First-principles data

compound, space group, system, method, remark, result, measured
Au2CdGeS4, Pmn21, -, r²SCAN, -, median optical transition energy E_med 5.185 eV, -
AuIn3As2S2, P-4m2, -, PET-MAD-S 1.6 (machine-learned potential), -, V/N 26.2 Å³/atom, -
TiNiAl4, I212121, -, r²SCAN+rVV10, -, "near-Fermi-level density of states (DOS, window half-width ≈ 0.4 eV) 0.484 states/eV per atom", -
ordered GaP0.5Sb0.5, P3m1, "P3m1 configuration, 50% heteroatomic pairs", HISS+SOC, doubtful: so small a gap may close between the k-points, theoretical VBM–CBM gap 0.04 eV, -
Ti4MoCu3, P4/mmm, [100] axis strained uniaxially by -2.4%, MACE-MPA-0 (machine-learned potential), -, V/N 14.9 Å³/atom, -
ε-Bi2O3, Pccn, -1.2% (001) biaxial strain, HSE06, -, theoretical VBM–CBM gap 3.24 eV, Bi2O3 (phase not stated): band gap 2.8 eV (n-type electrode)
Pt3Ir2Al, Cmmm, -, r²SCAN, without LO-TO splitting, highest phonon wavenumber at q = 0 (without LO–TO splitting) 303 cm-1, -
Ta2HfSiC4, P3m1, keeping the Ta2TiSiC4 lattice, r²SCAN+rVV10, -, theoretical VBM–CBM gap 0.00 eV, -
Au5Ge, R32, -, PBEsol, -, compression modulus 154 GPa, -
AuSbAs, P213, at 1 GPa, PBEsol+SOC, -, "near-Fermi-level density of states (DOS, window half-width ≈ 0.4 eV) 0.395 states/eV per atom", -
LiAlC4N4, P-43m, -, HSE06, -, V/N 21.0 Å³/atom, -
Fe2As2O7, C2/m, -, PBE+U, -, unit-cell parameter a 6.709 Å; b-axis lattice constant 8.859 Å; c lattice constant 4.829 Å; interaxial angle β in the conventional cell 101.5 deg, -
LiLuNiSn, F-43m, -, r²SCAN, -, V/N 16.5 Å³/atom, -
Pt4NiCu5, P4/mmm, -, vdW-DF-C09, -, net spin moment 0.04 μ_B/atom, -
SrMgPF, P4/nmm, -, HSE06, -, theoretical smallest direct gap 2.490 eV, -
EuCuTeF, P4/nmm, -, r²SCAN, -, theoretical VBM–CBM gap 0.88 eV, -